Formula, Theory, Remark, Solute segregation energy from the preferred site in bulk rhodium (negative for binding) [eV]
grain boundary diffusion of Hf along the Σ5 (310)[001] symmetric tilt grain boundary in fcc Rh, r²SCAN, this method missed its lab check, -0.65